First-principles data

α-quartz silica (P3_221, no. 154), B interstitial, charge +3, C2 symmetry, local vibrational mode: the 4th highest of 4, in a phonon gap; r2SCAN (remark: may lie within the host's longitudinal optical band); kinetic energy distribution (KED) fraction for the B atom in the defect 0.41; KE(O)/KE(mode) for O at 1.51 Å from defect B (maximum over 3 such atoms) 0.13; KE(O)/KE(mode) for O at 1.51 Å from defect B (2nd highest ratio of 3 such atoms) 0.13; fractional contribution to the mode kinetic energy from a Si atom in the neighbourhood of the defect 0.07; kinetic energy distribution (KED) fraction for the 3rd most contributing of 3 O atoms located 1.51 Å from the defect B 0.03; squared amplitude of the normalised mass-weighted eigenvector on one O atom at a distance of 1.52 Å from the defect B 0.03
IGZO (P2/m, no. 10), Zn antisite on the Ga site, Ga and Zn ordered in rows, charge 0, spin 1/2, about Cs symmetry, nucleus: O with 3 Zn at 1.98 to 1.99 Å and 1 Ga at 2.00 Å, 2.62 Å from the atom with the most spin; HSE06; ¹⁷O Fermi contact term -10.8 MHz; ¹⁷O anisotropic hfi parameter (A∥ − a)/2 -14.6 MHz; electric quadrupole interaction constant eQV_zz/h of O-17 -2.03 MHz; EFG asymmetry parameter η 0.44; Voronoi spin population of the atom 0.083 electrons; spin-up minus spin-down s occupation in the atom's PAW sphere 0.002 electrons
a single Ru adatom on two layers of pseudomorphic Zn on Cu(111); r2SCAN+rVV10 (remark: this method missed its lab check on metal adatoms; the adatom is metastable, as it's lower once it enters or rearranges the surface; functionals disagree on its spin; the added element's arrangement is assumed); energy change on adsorbing an isolated atom on the surface (negative if bound) -3.587 eV
anatase TiO2(001) hydroxylated to 4.7 terminal OH groups/nm², C atom (in C5H16NSi, which has no bond to the surface; bonded to 3 H and Si; C-Si 1.85 Å; one of 2 alike) of reacted SiMe3(NMe2) (turned into C5H16NSi (with H from the slab, with no bond to the surface)), 0.78 nm⁻² coverage; r2SCAN ΔSCF on r2SCAN+rVV10 geometries (remark: its lab check passed, but had no case like this; the real surface's full reconstruction is left out; other products may be lower); C 1s XPS peak position on a binding-energy scale zeroed at the adsorbate-free surface's vacuum level and calibrated with one measured line 290.32 eV
HF/Ge(100) at a coverage of 3.1 HF per nm², starting from the clean p(2×2) buckled-dimer surface, reaction HF(g) → HF(surface, split or whole), cell area 1.28 nm²; HSE06//r2SCAN+rVV10 (remark: r2SCAN+rVV10 missed its lab check on metals); average reaction energy from zero to this coverage -1.47 eV; mean reaction energy between 1.6 nm⁻² and this coverage -1.49 eV
InGaZnO4 (R3m) with Sn on 25% of the Ga sites (3.1×10²¹ cm⁻³), crystal with Ga and Zn in separate layers, periodic array of neutral dopants, at the undoped r2SCAN lattice, no spin-orbit coupling; TASK on r2SCAN geometries (remark: the same calculation in HSE06 missed its lab check; the Fermi level is uncertain); Fermi energy measured from the top of the valence band 3.949 eV; blue shift of the absorption edge 1.287 eV
an isolated pair of neutral Hf and Bi atoms, lowest electronic state found, relative to the separate atoms; scalar-relativistic Hartree-Fock (remark: not checked against measurements; lacks spin-orbit coupling, which matters here); interatomic potential energy U(r) at r = 1.2 Å 152.7 eV; interatomic potential energy U(r) at r = 1.3 Å 103.1 eV; interatomic potential energy U(r) at r = 1.4 Å 70.38 eV; interatomic potential energy U(r) at r = 1.5 Å 48.57 eV; interatomic potential energy U(r) at r = 1.6 Å 33.66 eV; interatomic potential energy U(r) at r = 1.8 Å 15.99 eV
Fe + In system (two neutral atoms in free space), spin-polarized (unrestricted), lowest state found; scalar-relativistic MP2 (remark: less sure, as one determinant describes the pair poorly; unlike r2SCAN's); N_α − N_β at R = 1.5 Å 5; N_α − N_β at R = 1.6 Å 1
decomposition of adsorbed Al(C2H5)2I to adsorbed Al(C2H5)I and adsorbed C2H5 on Al-terminated θ-CuAl2(001); RPBE//rev-vdW-DF2 (remark: this method puts whole depositions too far uphill); ΔE_rxn (species adsorbed separately) -0.28 eV
(Mg, Hf)-codoped w-AlN with Mg on 8.33% and Hf on 8.33% of cation sites, fully relaxed, single Al40Mg4Hf4N48 SQS; PBEsol (remark: the same calculation in r2SCAN+rVV10 missed its lab check); electronic dielectric constant in the basal plane 4.88; optical dielectric constant along the c-axis 5.19
o-hafnia (Pca2_1, no. 29), Ti_{i} migration, path: the lowest for long-range travel along one line, charge +4; PBEsol (remark: not checked against measurements); barrier height for migration 2.48 eV; migration volume (positive if pressure raises the barrier) -2.4 Å^3; slope of migration energy vs. tensile biaxial strain in the (001) plane 63 meV/%; strain derivative of the migration barrier for uniaxial stress along [100] (tensile strain positive) 32 meV/%
CH3CH(CH3)NC(CH3)N adsorbed on Al/Co-terminated CoAl(110); RPBE//rev-vdW-DF2 (remark: the same calculation in rev-vdW-DF2 missed its lab check); ΔE_f (vs. CH4(g), NH3(g), H2(g)) 5.43 eV
gas-phase reaction BaI2 → BaI + I; a collision-limit estimate on r2SCAN-D4//PBE0-D3(BJ) (remark: not checked against measurements); upper bound on log10(k∞/s⁻¹) at 200 °C -24.9; upper bound on log10(k∞/s⁻¹) at 300 °C -17.9; upper bound on log10(k∞/s⁻¹) at 400 °C -12.9
Cs + Ir system (two neutral atoms in free space), vs. E_cm, classical scattering on the repulsive part of V(r), lowest state found; scalar-relativistic LDA (remark: not checked against measurements); momentum transfer cross-section σ_mt at a collision energy of 100 eV 5.58 Å²; momentum transfer cross-section σ_mt at a collision energy of 300 eV 3.79 Å²; momentum transfer cross-section σ_mt at a collision energy of 1000 eV 2.23 Å²; momentum transfer cross-section σ_mt at a collision energy of 3000 eV 1.26 Å²
In-Zn-O in the amorphous phase (In:Zn at. ratio 1:1), In atom (bonded to 5 O at 2.03 to 2.28 Å), pristine structure from quench run 1; LAK on r2SCAN geometries (remark: such values missed their lab check, which had only other elements; a learned potential made the glass; the sign means little, as η is near 1); quadrupole coupling constant C_Q of ¹¹⁵In -245 MHz
gas-phase abstraction reaction of H atoms with HfI4 to give HfI3 and HI; transition-state theory with Eckart tunneling on CCSD(T)//ωB97X-D3(BJ) (remark: not checked against measurements; a lower saddle may exist; part of the path wasn't followed, so the barrier may be higher; strong spin-orbit coupling is left out; its basis overbinds saddles with such heavy atoms, so the barrier is probably too low); common logarithm of the high-pressure limiting rate coefficient in cm³ molecule⁻¹ s⁻¹ at 100 °C -16.8; common logarithm of the high-pressure limiting rate coefficient in cm³ molecule⁻¹ s⁻¹ at 200 °C -15.1; common logarithm of the high-pressure limiting rate coefficient in cm³ molecule⁻¹ s⁻¹ at 300 °C -14.1; common logarithm of the high-pressure limiting rate coefficient in cm³ molecule⁻¹ s⁻¹ at 400 °C -13.3
amorphous In-Ga oxide (In:Ga = 3:1), O atom (bonded to 3 In; 3.36 Å from the defect) at an O vacancy holding one H (charge -1; as H on metal; the missing O was bonded to 4 In; nearest metals Ga at 1.6 Å, In at 2.2 Å, In at 2.3 Å, In at 2.6 Å and In at 3.7 Å); LAK on r2SCAN geometries (remark: such values missed their lab check; a learned potential made the glass; it may ionize in a larger cell; metals trap two of the electrons, and in HSE06 such forms are almost never as stable as charge +1); oxygen-17 quadrupolar coupling C_Q 3.64 MHz
O(2×1)/Mo(110) with threefold-hollow adsorption at θ_O = 0.5, C atom (bonded to 2 H and 2 C; C-C 1.52 Å; one of 3 alike) of intact adsorbed HexSH, 0.89 nm⁻² coverage; RPBE ΔSCF on r2SCAN+rVV10 geometries (remark: its lab check passed, but had no case like this; at best metastable, as a reacted form is lower; the hole is probably overscreened in this small cell); binding energy E_b of the carbon 1s level with respect to the Fermi energy after calibration to one experimental line 284.64 eV
As + Xe system (two neutral atoms in free space), lowest electronic state found, relative to the separated-atom limit; scalar-relativistic PBE0 (remark: not checked against measurements); interatomic potential energy U(r) at r = 0.3 Å 10466.7 eV; interatomic potential energy U(r) at r = 0.35 Å 7111.4 eV; interatomic potential energy U(r) at r = 0.4 Å 4970.6 eV; interatomic potential energy U(r) at r = 0.45 Å 3500.0 eV; interatomic potential energy U(r) at r = 0.5 Å 2543.9 eV; interatomic potential energy U(r) at r = 0.6 Å 1448.5 eV
Tc + Cs system (two neutral atoms in free space), lowest state found, impact parameter b = 0, vs. E_cm; scalar-relativistic LDA (remark: not checked against measurements); internuclear separation at closest approach for E = 1 eV 2.009 angstrom; internuclear separation at closest approach for E = 3 eV 1.905 angstrom; internuclear separation at closest approach for E = 10 eV 1.726 angstrom; internuclear separation at closest approach for E = 30 eV 1.507 angstrom; internuclear separation at closest approach for E = 100 eV 1.230 angstrom; internuclear separation at closest approach for E = 300 eV 0.973 angstrom
gas-phase electron-impact dissociative ionization e + CH3Br → CH2Br⁺ + H + 2e; r2SCAN-D4//ωB97X-D3(BJ); E_th (thermochemical, 0 K) 12.83 eV
amorphous In-Ga-Zn oxide (In:Ga:Zn = 1:1:2), O atom (bonded to 1 In and 3 Zn; 2.85 Å from the defect) at an O vacancy holding one H (charge -1; as H on metal; the missing O was bonded to 2 Ga and 1 Zn; nearest metals Ga at 1.6 Å, Zn at 2.0 Å, In at 3.0 Å, Zn at 3.2 Å and Zn at 3.4 Å); r2SCAN (remark: such values missed their lab check; a learned potential made the glass; it may ionize in a larger cell; metals trap two of the electrons, and in HSE06 such forms are almost never as stable as charge +1; includes a lasting rearrangement of the glass); oxygen-17 quadrupolar coupling C_Q -2.29 MHz; EFG asymmetry parameter η 0.88
nickel monoaluminide (Pm-3m, no. 221), step running parallel to [011] on Al-terminated (100) terraces, unreconstructed, one layer high, from the vicinal (6 -1 1) surface with terraces 12.2 Å wide, second lowest-energy edge termination in PBEsol at midway chemical potentials, whose least coordinated atom is Al with 6 neighbours, stoichiometric; PBEsol (remark: such dipoles came out smaller than the few measured ones); step dipole moment per repeat unit (positive when it reduces the work function) 0.067 D
orthorhombic antimony triselenide, P on the Sb site, Wyckoff position 4c, coordinated by 6 Se at an average distance of 2.95 Å; r2SCAN+rVV10 with HSE06 band edges (remark: a charge may not be stable; a further charge may be stable); highest stable charge state 2 e; lowest charge state that is stable -2 e
gaseous CFBrI, name: bromofluoroiodomethyl radical; ωB97M-V//ωB97X-D3(BJ); energy change on structural relaxation of the cation after vertical ionization -0.74 eV; anion energy change on optimisation from the neutral molecule's geometry -1.33 eV
wurtzite Al0.75Sc0.25N with Gd on 4.17% of the cation sites, stress-free, one quasi-random Al34Sc12Gd2N48 cell; LDA (remark: not checked against measurements); lattice parameter a 3.231 angstrom; c-axis lattice constant 4.973 angstrom
substitutional Hf on one Si site 2.7 Å below the Si-terminated IrSi(011) surface, axis convention b < a < c; BEEF-vdW on rescaled rev-vdW-DF2 geometries (remark: the same calculation in rev-vdW-DF2 missed its lab check on pure metals; a whole plane shifted sideways, so it may depend on the slab's size; reference state: a whole plane shifted sideways, so it may depend on the slab's size); energy of the impurity at this site relative to the same kind of site 4.5 Å deep (negative means more stable here) -0.61 eV
gas-phase reaction GaH(NMe2)2 → Ga(NMe2)2 + H; a collision-limit estimate on CCSD(T)//PBE0-D3(BJ) (remark: not checked against measurements); upper bound on log10(k∞/s⁻¹) at 200 °C -21.7; upper bound on log10(k∞/s⁻¹) at 300 °C -15.0; upper bound on log10(k∞/s⁻¹) at 400 °C -10.3
reaction TaH2Cl⁺(g) → TaH2(g) + Cl⁺(g); ωB97M-V//ωB97X-D3(BJ) (remark: not checked against measurements; a ground state's spin is unsure); energy change on dissociation at 0 K 10.50 eV
hydroxylated monoclinic ZrO2(-111), with 4.5 bridging OH per nm², C atom (in C5H7O2; bonded to H and 2 C) of reacted acetylacetone (enol) (split into C5H7O2 (on Zr) and H (on O)), coverage 0.75 per nm²; r2SCAN+rVV10 (remark: other products may be lower); carbon–hydrogen bond length 1.08 angstrom; interatomic distance between bonded C atoms 1.40 angstrom; height h above the top non-H atom of the adsorbate-free slab 2.1 angstrom
3C-silicon carbide, Rh on the Si site, lowest-energy structure taken separately for each charge; HSE06 (remark: the spin is unsure; not checked against measurements); ΔV_rel (q = -1, E_F = E_V) 5.9 Å^3; defect relaxation volume in charge state -1 at E_F = E_CBM 6.4 Å^3; lowest (most negative or least positive) strain derivative of the formation energy among defect orientations, (001) biaxial tension, charge state -1, Fermi level at the valence band maximum -181 meV/%; (dE_f/dε_∥)_max over orientations, (001) biaxial strain, tension positive, q = -1, E_F = E_VBM -81 meV/%; dE_f/dε for uniaxial stress ∥ [110] (ε > 0 in tension, q = -1, E_F = E_VBM, min. over orientations) -96 meV/%; maximum strain derivative of the defect formation energy over orientations, uniaxial tension along [110], charge state -1, Fermi level at the VBM -43 meV/%
Co5 adsorbed on single-layer 1T-PtSe2, most stable structure located, not reacted with the substrate; PBEsol (remark: the same calculation in r2SCAN+rVV10 missed its lab check; rests on an intact structure that is metastable against reacting with the surface; the program warned about an electronic state; the flat form isn't level); energy gain per atom on clustering of isolated adatoms (positive if clustering is favorable) 0.72 eV; binding energy of one atom to the rest of the adsorbed cluster, relative to an isolated adatom (positive if bound) 1.00 eV; per-atom energy with the bulk metal as zero 2.03 eV; average binding energy per atom of the supported cluster, free-atom reference (positive = bound) 3.79 eV